Calculated properties

compound; space group; theory; m*_DOS (electrons) [m_0]; conduction band effective density of states N_c at room temperature [cm⁻³]; E_CB2 − E_CB1 [eV]; effective mass of holes [m_0]; effective hole mass for density of states calculations [m_0]; N_V (300 K) [cm⁻³]
monoclinic Cs2LaTbS4; P2/m, monoclinic; r²SCAN+rVV10; 1.1; 2.8e+19; 0.00; 1.3; 1.9; 6.5e+19